C14H10Br2 (P21/c), at 1.5 GPa
functional: DD-RSH-CAM
computed smallest direct gap: 5.905 eV

ordered Ge1.25Si1.75C (Pm)
functional: DFT-r2SCAN
lattice constant a: 7.098 Å
lattice constant b: 3.514 Å
lattice constant c: 10.59 Å
density: 4.051 g/cm³
mean distance to the nearest neighbour: 2.076 Å
β of the conventional cell: 109.5 °

SrIn (R-3m), R-3m starting geometry
functional: RPA@r²SCAN
energy of formation: -0.33 eV/atom

Fe6Mn3PdNi2 (P4/mmm)
functional: DFT-PBEsol
remark: doubtful
elastic constant C13: 140.4 GPa
elastic constant C33: 300.5 GPa
elastic constant C44: 157.2 GPa
largest spin moment on one atom: 2.017 μB
Poisson's ratio (Hill average): 0.247
longitudinal speed of sound in a polycrystal: 6.239 km/s